## orthorhombic BrCsI2Sn (space group Pmmm, no. 47)
r2SCAN results
E_form: -1.2 eV/atom

## hexagonal InNV2 (space group P63/mmc, no. 194)
PBEsol results
E_form: -0.7 eV/atom

## cubic ordered Ge0.5Si0.5O2 (space group F-43m, no. 216)
RPA@r2SCAN results
E_form: -2.4 eV/atom

## AlTaO4 (space group Cmcm)
r2SCAN results
E_form: -3.0 eV/atom

## rhombohedral AcBiCd2O6 (space group R3, no. 146), R3 order with 40% unlike pairs
PBEsol results
E_form: -1.6 eV/atom

## monoclinic AlIr6Y2 (space group C2/m, no. 12)
LDA results
remark: doubtful: it includes the strain energy of another functional's geometry
E_form: -0.6 eV/atom

## L12 Rh3V
LDA results
E_form: -0.4 eV/atom

## triclinic Br2I2OW (space group P1, no. 1)
MS-B86bl results
remark: doubtful: it includes the strain energy of another functional's geometry
E_form: -0.6 eV/atom

## tetragonal AlFe2Rh2SiTi2 (space group P-4m2, no. 115)
PET-OMat-S (machine-learned potential) results
E_form: -0.8 eV/atom

## trigonal MoReTe6Ti (space group P3m1, no. 156)
rVV10 results
E_form: -0.2 eV/atom

## hexagonal Bi2FeNb6 (space group P-62m, no. 189)
r2SCAN results
E_form: 0.1 eV/atom

## cubic Au3La3Sb4 (space group I-43d, no. 220)
PET-OMat-S (machine-learned potential) results
E_form: -1.0 eV/atom

## Co7Cu (space group Fm-3m)
revTPSS results
remark: doubtful: it includes the strain energy of another functional's geometry
E_form: 0.1 eV/atom

## tetragonal CoFePt2 (space group P4/mmm, no. 123)
PET-OMat-S (machine-learned potential) results
E_form: -0.2 eV/atom

## cubic ordered Ga0.5Al0.5Ni (space group Fm-3m, no. 225)
LDA results
E_form: -0.6 eV/atom

## orthorhombic CuNiSn8 (space group C222, no. 21)
r2SCAN+rVV10 results
remark: doubtful: it includes the strain energy of another functional's geometry
E_form: 0.0 eV/atom

## Th3P4-type La3S4
TM results
remark: doubtful: it includes the strain energy of another functional's geometry
E_form: -2.3 eV/atom
observed: formation enthalpy -401 kcal/mol, or -2.48 eV/atom (298 K)

## trigonal Mg2PbS4Zn (space group P3m1, no. 156)
MACE-MPA-0 (machine-learned potential) results
E_form: -1.0 eV/atom

## tetragonal Co3PtSi4Zr2 (space group P-4m2, no. 115)
PBEsol results
E_form: -0.9 eV/atom

## cubic TaW2 (space group Fd-3m, no. 227)
RPA@r2SCAN results
E_form: 0.1 eV/atom

## tetragonal InPu (space group P4/mmm, no. 123)
PBEsol results
E_form: -0.4 eV/atom

## rhombohedral ordered Mg0.4Hg0.6S0.4Te0.6 (space group R3m, no. 160)
TM results
remark: doubtful: it includes the strain energy of another functional's geometry
E_form: -0.4 eV/atom

## tetragonal CrMn2Si (space group I4/mmm, no. 139)
RPA@PBEsol results
remark: doubtful: it includes the strain energy of another functional's geometry
E_form: -0.2 eV/atom

## trigonal Mo4S4Se6V (space group P3m1, no. 156)
PET-OMat-S (machine-learned potential) results
remark: doubtful: it includes the strain energy of another functional's geometry
E_form: -0.6 eV/atom

## orthorhombic Co2Hf3Pd2Si5 (space group Pmm2, no. 25)
r2SCAN results
E_form: -0.6 eV/atom

## KLaHf2O6 (space group Amm2), started as Amm2
LAK results
remark: doubtful: it includes the strain energy of another functional's geometry
E_form: -3.7 eV/atom

## orthorhombic Ag3La2Ni (space group Pmm2, no. 25)
r2SCAN results
E_form: -0.2 eV/atom

## ZrTiFe2Ir2In2 (space group P-4m2)
revTPSS results
remark: doubtful: it includes the strain energy of another functional's geometry
E_form: -0.4 eV/atom

## monoclinic Br5PSr4 (space group C2/m, no. 12)
PET-MAD-S 1.6 (machine-learned potential) results
E_form: -2.3 eV/atom

## orthorhombic ordered Hf3.5Zr0.5CN (space group Pmm2, no. 25)
r2SCAN results
E_form: -1.1 eV/atom

## hexagonal Al3Fe2RhTa3 (space group P-62m, no. 189)
HSE06 results
E_form: -0.2 eV/atom

## Sr3PbTi2O9 (space group P-3m1)
MS-PBEl results
E_form: -2.6 eV/atom